First-principles data

r2SCAN+rVV10 run on AlHSe (space group P3m1) finished: formation energy = -0.53 eV per atom
r2SCAN+U+rVV10 run on MnFeO(PO4) (space group C2/c) finished: formation energy = -2.17 eV per atom
r2SCAN+U run on Co2CrTaO6 (space group R3) finished: formation energy = -2.23 eV per atom
r2SCAN meta-GGA run on SrNb3O6 (space group P6_3/mcm) finished: formation energy = -2.87 eV per atom
HSE06 hybrid DFT run on LiCaAlF6 (lithium calcium aluminum fluoride) (space group P312) finished: formation energy = -3.74 eV per atom
r2SCAN+U run on NiMnTeO6 (space group P312) finished: formation energy = -1.43 eV per atom
r2SCAN+rVV10 run on BiSn2S2Br3 (space group Cmc2_1) finished: formation energy = -0.67 eV per atom
DFT (PBE) run on Nb5Te4 (space group I4/m) finished: formation energy = -0.37 eV per atom
r2SCAN+U run on SrCo2TeO6 (space group P-31c) finished: formation energy = -1.77 eV per atom
r2SCAN meta-GGA run on Ti2TaC2 (space group P6_3/mmc) finished: formation energy = -0.78 eV per atom
r2SCAN+rVV10 run on Pt2SeCl2 (space group Imm2) finished: formation energy = -0.30 eV per atom
r2SCAN meta-GGA run on LiTlO2 (space group I41/amd) finished: formation energy = -1.22 eV per atom